Calculated properties

When SnTl₂Se₂ in P3̄m1, no. 164 is calculated with r2SCAN+rVV10, the formation energy per atom is -0.4 eV per atom.
When CoNaS₂ in Fd3̄m, no. 227 is calculated with r2SCAN meta-GGA, the mean atomic volume is 16 Å^3/atom.
We ran r2SCAN meta-GGA on PbNiTh in F4̄3m, no. 216 and found that its mean atomic volume is 24 Å^3/atom.
When CsAg2F6 in I422 is calculated with r2SCAN meta-GGA, the mean atomic volume is 18 Å^3/atom.
We ran r2SCAN meta-GGA on BaGe₂ in P3̄m1, no. 164 and found that its magnetic moment is 0.0 μ_B/atom.
We ran rev-vdW-DF2 on Zr₂Tl₃Br₉ in P6₃/m, no. 176 and found that its crystal density is 5.65 g/cc and its energy above the convex hull of competing phases is 25 meV per atom.
When ZnInON in P3m1 is calculated with r2SCAN meta-GGA, the formation energy per atom is -0.8 eV per atom.
We ran DFT (PBE) on NiAs-type TiSb (remark: metallic, and in good metals electrons carry most of the heat) and found that its electronic thermal conductivity at room temperature from the Wiedemann–Franz law (r2SCAN) is 20.00 W m-1 K-1, its mean sound velocity (Debye average) is 2.85 km s⁻¹, its maximum speed of sound in any direction is 5.55 km s⁻¹, its minimum acoustic velocity v_min over all propagation directions is 2.01 km s⁻¹, its polycrystalline acoustic impedance is 30.9 MRayl and its minimum lattice thermal conductivity at room temperature (Cahill model) is 0.67 W m-1 K-1.
When CrB2O3F2 in Cm is calculated with HSE06 hybrid DFT, the calculated minimum vertical gap between the valence and conduction bands is 4.49 eV.
When Zn₂Li₅Si in P6̄m2, no. 187 is calculated with DFT (PBE), the magnetic moment is 0.0 μ_B/atom.
We ran r2SCAN meta-GGA on Tc₃Li₄NaO₁₃ in P6₃, no. 173 (without spin polarization) and found that its calculated minimum vertical gap between the valence and conduction bands is 1.37 eV.
When ThNi5H6 in P3m1 is calculated with r2SCAN meta-GGA, the mean atomic volume is 8 Å^3/atom.